Simulation summary

r2SCAN predicts that the (0001) 1T-tantalum carbosulfide surface has a work function of 5.6 eV.

r2SCAN predicts that TlAuO2 (space group Imma) has a volume of 16 Å³ per atom.

r2SCAN gives the (11-20) K6Mg3As4S13 surface (space group R3c) a surface energy of 0.5 J/m².

r2SCAN+rVV10 predicts that Rb2ErCl5 (space group Pnma) has a density of 3.55 g/cm³ and an energy above competing phases of 8 meV/atom.

HSE06, with a core hole and no reference predicts that Ba8Al16O31 (space group C2) (element: O) has a mean O 1s binding energy with a core hole in HSE06 of 528.79 eV.

r2SCAN+rVV10 gives AgCdSbSe4 (space group I-4) a shear modulus of 15 GPa and a Young's modulus of 39 GPa.

r2SCAN predicts that Hf3NiGe3 (space group C2/m) has a net magnetic moment of 0.0 μB per atom.

HSE06 predicts that LaZnPO (space group R-3m) has a volume of 18 Å³ per atom.

r2SCAN+rVV10 predicts that Sb2TeSe2 (space group P-3m1) has a bulk modulus of 33 GPa.

r2SCAN gives ZnFeS2 (space group P-4m2) a largest atomic moment of 3.21 μB, a magnetisation of 0.00 T and a lead of parallel spins over the best other order of -176 meV per magnetic atom.

Boltzmann equation in PET-MAD, on a structure that the potential relaxed and DFT didn't gives In2WO6 (space group P42/mnm) (temperature: 300) a share of the lattice thermal conductivity that is tunnelling between modes at 300 K by the Boltzmann equation in a learned potential of 4.46 %, a share of the heat-carrying phonons' scattering that is by four-phonon collisions at 300 K by the Boltzmann equation in a learned potential of 5.6 %, a free path beyond which half of the heat is carried at 300 K by the Boltzmann equation in a learned potential of 34.3 nm, a lattice thermal conductivity along a at 300 K by the Boltzmann equation in a learned potential of 12.64 W/(m K), a lattice thermal conductivity along b at 300 K by the Boltzmann equation in a learned potential of 12.64 W/(m K) and a lattice thermal conductivity along c at 300 K by the Boltzmann equation in a learned potential of 11.11 W/(m K).

r2SCAN gives RhGe2 (space group Fm-3m) a net magnetic moment of 0.0 μB per atom.

r2SCAN+rVV10 predicts that the (102) Zn4Al2Te5 surface (space group I4_1/amd) has a surface energy of 0.6 J/m².

r2SCAN gives the (101) Mn7Ni4Al5 surface (space group P4mm) a surface energy of 1.7 J/m².

r2SCAN predicts that the (20-1) surface of Ti2MoC2 (space group C2/m) has a work function of 4.0 eV.

r2SCAN+U predicts that 6H delafossite AgCoO2 (space group P63/mmc) has a volume of 11 Å³ per atom.